DFT results

| compound | symmetry | case | theory | remark | result |
|---|---|---|---|---|---|
| Ti$_{5}$Pt$_{3}$ | P$\bar{4}$m2 | neutral vacant platinum site (14-fold site), 32-atom host supercell | r²SCAN | - | density of states within about 0.4 eV of the Fermi energy 0.896 states/eV per atom |
| ordered Ga$_{0.5}$Al$_{0.5}$Sb | C222 | neutral antisite gallium on the aluminum sublattice (site 2 of 2), 24-atom host supercell | DD-RSH-CAM | - | calculated largest gap near E$_{F}$ 1.171 eV; calculated HOMO-LUMO gap 1.171 eV |
| IrNi$_{2}$ | I4/mmm | nickel-site copper, 1 out of 18 | optPBE-vdW | - | density of states within about 0.4 eV of the Fermi energy 1.744 states/eV per atom |
| Cs2SiH2F4 | C2/m | (010) surface, 5.9 Å film | HSE | - | conduction band minimum below the vacuum level 1.19 eV |
| WAlO4 | C2/m | (110) surface, 14.5 Å film | HSE | - | surface energy σ 1.50 J m⁻² |
| HfSnO4 | P2/c | (001) surface, 10.5 Å film | HISS | - | conduction band minimum below the vacuum level 3.48 eV |
| Mg$_{5}$ZnGa$_{6}$ | Immm | (0 0 1) face, 19.0 Å thick film | HISS | - | calculated VBM–CBM gap 0.00 eV |
| HfV$_{8}$MoW$_{2}$ | P3m1 | - | r²SCAN | - | density 9.958 g/cm3; average nearest-neighbor distance ⟨d$_{NN}$⟩ 2.604 Å; lattice parameter along the a axis 5.007 Å; unit-cell parameter c 8.062 Å; mean W–neighbor distance (16 nearest neighbors) 2.950 Å; mean Mo–neighbor distance (16 nearest neighbors) 2.937 Å |
| Ni$_{3}$InSnS$_{2}$ | R$\bar{3}$m | neutral vacant indium site, relative to the pure elements, supercell of 28 atoms | SCAN | doubtful: it includes the strain energy of another functional's geometry | energy of formation 1.47 eV |
| BaCaAu2 | P4/mmm | - | OFR2 | doubtful: it includes the strain energy of another functional's geometry | ΔE$_{f}$ -0.71 eV atom⁻¹ |
| CoGaGe | F$\bar{4}$3m | (1 1 0) face, 9.8 Å thick film | r²SCAN | - | surface energy σ 1.31 J m⁻² |
| Hg$_{2}$SiS$_{4}$ | I$\bar{4}$ | neutral antisite sulfur on the mercury sublattice (site 2 of 2), relative to the pure elements, supercell of 35 atoms | optB88-vdW | doubtful: it includes the strain energy of another functional's geometry | energy of formation 1.65 eV |